- tetragonal Li<sub>2</sub>MoO<sub>4</sub> [I4/mmm, No. 139]: r²SCAN net magnetic moment μ 0.00 μB per atom
- orthorhombic GdZn<sub>2</sub> [Imma, No. 74]: GGA-PBE net magnetic moment μ 2.46 μB per atom
- monoclinic DyWB<sub>3</sub> [P2<sub>1</sub>/m, No. 11]: GGA-PBE (remark: 4f moments left out) net magnetic moment μ 0.00 μB per atom
- orthorhombic BaPbSi<sub>2</sub>O<sub>6</sub> [Cmcm, No. 63]: HSE calculated band gap E<sub>g</sub> 5.14 eV
- TlVHBr2 [Cmcm]: HSE E<sub>f</sub> -0.91 eV/atom
- tetragonal MgHfF<sub>6</sub> [P4/mmm, No. 123]: r2SCAN0 cell volume per atom 15.8 Å³ per atom
- HfZrNi2 [Pmma]: r²SCAN E<sub>f</sub> -0.48 eV/atom
- cubic Tl<sub>2</sub>GeBr<sub>6</sub> [Fm-3m, No. 225]: HSE calculated smallest direct gap 1.23 eV
- trigonal HfVW [P3m1, No. 156]: GGA-PBE net magnetic moment μ 0.00 μB per atom
- hexagonal LiBaAs [P6<sub>3</sub>/mmc, No. 194]: GGA-PBE mass per unit volume 4.41 g/cm³, signed distance to the hull of all other phases (positive above) -66 meV atom⁻¹, cohesive energy E<sub>c</sub> 3.16 eV/atom
- tetragonal ZrCu<sub>2</sub>Si<sub>2</sub> [I4/mmm, No. 139]: r²SCAN mass per unit volume 6.40 g/cm³, cohesive energy E<sub>c</sub> 5.06 eV/atom, Fermi-level density of states 0.20 per eV per atom
- CePt3 [Pm-3m]: r²SCAN rigidity modulus 69 GPa, E 185 GPa